Computed values

tetragonal ordered Ca$_2$Si$_{0.5}$Ge$_{0.5}$(101) surface in P4/mmm, No. 123, 12.3 Å film | SevenNet-0+D3(BJ) (machine-learned potential) | surface energy 0.60 J/m²
CaAg in Cmcm, (100) surface, 8.2 Å film | PET-OMat-S (machine-learned potential) | surface energy 0.58 J/m²
CaF2-type CoSi$_2$(110) surface, 7.5 Å film | PBE (remark: doubtful: it includes the strain energy of another functional's geometry) | surface energy 1.68 J/m²
hexagonal InMo$_3$Se$_3$(10$\bar{1}$0) surface in P6$_3$/m, No. 176, 15.2 Å film | WC (remark: doubtful: it includes the strain energy of another functional's geometry) | surface energy 0.08 J/m²
α-PbF$_2$(010) surface, 7.7 Å film | r2SCAN (remark: doubtful: it includes the strain energy of another functional's geometry) | surface energy 0.33 J/m²
chalcopyrite CuInSe2 in I-42d, (110) surface, 8.1 Å film | MACE-MPA-0 (machine-learned potential) | surface energy 0.35 J/m²
WN in P63mc, (10-10) surface, 5.0 Å film | PBE (remark: doubtful: it includes the strain energy of another functional's geometry) | surface energy 1.00 J/m²
hexagonal BiAgBa(11$\bar{2}$0) surface in P6$_3$/mmc, No. 194, 9.8 Å film | SevenNet-l3i5+D3(BJ) (machine-learned potential) | surface energy 0.73 J/m²